Calculations on monoclinic BaZnB2O5 [#5] (at 300 K) with r2SCAN yield a heat-carrier mean free path (median) of 25 nm, a median group velocity vg of the heat carriers of 2.7 km s⁻¹ and a median lifetime of heat-carrying phonons of 7.4 ps.
With r2SCAN, we obtain for cubic Mg6HfS8 [#225] (at 300 K) a heat-carrier mean free path (median) of 11 nm, a median group velocity vg of the heat carriers of 2.7 km s⁻¹ and a median lifetime of heat-carrying phonons of 5.7 ps.
With r2SCAN+U, we obtain for monoclinic Cu2CoSiO5 [#12] (at 300 K) a heat-carrier mean free path (median) of 52 nm, a median group velocity vg of the heat carriers of 3.4 km s⁻¹ and a median lifetime of heat-carrying phonons of 13 ps.
Calculations on triclinic CeHf3O8 [#1] (at 600 K) with r2SCAN yield a heat-carrier mean free path (median) of 11 nm, a median group velocity vg of the heat carriers of 2.7 km s⁻¹ and a median lifetime of heat-carrying phonons of 3.5 ps.